First-principles data

HfSn3S8 (C2/m) was studied in TPSS, where its computed minimum direct band gap equals 1.191 eV.
Within GGA-PBEsol, hexagonal Zr3Co3Ge2Si (P-6, no. 174) (lattice parameters set to Ti3Co3Ge2Si values) is found to have a mean density of states in a window of roughly ±0.2 eV centred on EF of 0.631 states/eV per atom.
Within PBE+D3(BJ), cubic Mg3Ag2Te4 (P-43m, no. 215) (remark: without LO-TO splitting) is found to have a highest phonon wavenumber at q = 0 (without LO–TO splitting) of 271 1/cm.
Within SCAN, a nanosheet of CdGeCl6 is found to have an ionisation energy of 8.15 eV.